AuAg(010) surface [Pmmn], 12.1 Å film / rSCAN / electronic density of states near the Fermi level (within about 0.2 eV) 0.301 states/eV per atom
WIrO4(010) surface [Cmmm], 10.1 Å film / DFT-PBE / electronic density of states near the Fermi level (within about 0.2 eV) 0.438 states/eV per atom
Nb2AlC MAX phase(10-10) surface, 13.5 Å film / DFT-PBE / electronic density of states near the Fermi level (within about 0.2 eV) 0.552 states/eV per atom
FeSi-type MnSi(001) surface, 4.5 Å film / DFT (LDA) / electronic density of states near the Fermi level (within about 0.2 eV) 0.637 states/eV per atom / spin polarisation in the vicinity of the Fermi level -20.86 % / highest spin moment of any atom 3.212 μB
VPtSi [F-43m], (110) surface, 10.2 Å film / DFT (LDA) / electronic density of states near the Fermi level (within about 0.2 eV) 0.839 states/eV per atom / spin polarisation in the vicinity of the Fermi level 9.18 % / highest spin moment of any atom 1.226 μB
hexagonal ZrRuP(10-10) surface, 5.6 Å film / DFT-PBE / electronic density of states near the Fermi level (within about 0.2 eV) 0.820 states/eV per atom
AuGa2, (111) film, about 7 Å thick, with Al for the outermost Ga / PBEsol+SOC / electronic density of states near the Fermi level (within about 0.2 eV) 0.416 states/eV per atom
RhPt [R-3m] / DFT (r2SCAN) / electronic density of states near the Fermi level (within about 0.2 eV) 1.634 states/eV per atom / average Fermi velocity 4.371 10⁵ m/s